Computed values

Formula; Symmetry; Functional; Result
SrPdO₃; #15; the study of doping limits (r²SCAN, against HSE06's band edges); "E_F − E_V at the p-type doping limit 0.16 eV; E_C − E_F at the n-type doping limit -0.03 eV"
Ga₃Te₂S; #12; the study of doping limits (r²SCAN+rVV10, against HSE06's band edges); E_F − E_V at the p-type doping limit -0.40 eV
titanium(IV) oxysulfate; #62; the study of doping limits (r²SCAN, against HSE06's band edges); "E_F − E_V at the p-type doping limit 2.17 eV; E_C − E_F at the n-type doping limit 0.31 eV"
Ge₂SiP₄; #121; the study of doping limits (r²SCAN, against HSE06's band edges); "E_F − E_V at the p-type doping limit 0.01 eV; E_C − E_F at the n-type doping limit -1.46 eV"
Lu₁₅BiO₂₄; #148; the study of doping limits (r²SCAN, against HSE06's band edges); "E_F − E_V at the p-type doping limit 0.59 eV; E_C − E_F at the n-type doping limit 1.91 eV"
MgAl₂Te₄; #82; the study of doping limits (r²SCAN+rVV10, against HSE06's band edges); "E_F − E_V at the p-type doping limit 0.76 eV; E_C − E_F at the n-type doping limit 0.73 eV; lower of the n-type and p-type doping limits 0.73 eV"
BaSnTeO6; P312; the study of doping limits (r²SCAN, against HSE06's band edges); E_F − E_V at the p-type doping limit 1.90 eV
Cd₃In₃As₂PSe₃; #8; the study of doping limits (r²SCAN, against HSE06's band edges); "E_F − E_V at the p-type doping limit 0.38 eV; E_C − E_F at the n-type doping limit -0.74 eV"
KLiSc₂Te₄; #166; the study of doping limits (r²SCAN+rVV10, against HSE06's band edges); "E_F − E_V at the p-type doping limit -0.07 eV; E_C − E_F at the n-type doping limit -0.14 eV"
TeS; #152; the study of doping limits (r²SCAN+rVV10, against HSE06's band edges); E_F − E_V at the p-type doping limit -0.17 eV
Nd₂MgZnSb₂O₂; #115; the study of doping limits (r²SCAN, against HSE06's band edges); "E_F − E_V at the p-type doping limit -0.68 eV; E_C − E_F at the n-type doping limit 0.74 eV"
Co₂AsP₃; #4; the study of doping limits (r²SCAN, against HSE06's band edges); "E_F − E_V at the p-type doping limit -0.30 eV; E_C − E_F at the n-type doping limit -0.76 eV"
In₄Ga₂O₉; #63; the study of doping limits (r²SCAN, against HSE06's band edges); "E_F − E_V at the p-type doping limit 1.53 eV; E_C − E_F at the n-type doping limit -1.85 eV"
HgCdO₂; #91; the study of doping limits (r²SCAN, against HSE06's band edges); "E_F − E_V at the p-type doping limit 0.93 eV; E_C − E_F at the n-type doping limit -0.92 eV; lower of the n-type and p-type doping limits -0.92 eV"
Ge3Nb8SiTe16; P-1; the study of doping limits (r²SCAN+rVV10, against HSE06's band edges); "E_F − E_V at the p-type doping limit -1.08 eV; E_C − E_F at the n-type doping limit -0.58 eV"
NaNbTe₂; #160; the study of doping limits (r²SCAN+rVV10, against HSE06's band edges); "E_F − E_V at the p-type doping limit -1.86 eV; E_C − E_F at the n-type doping limit 0.92 eV"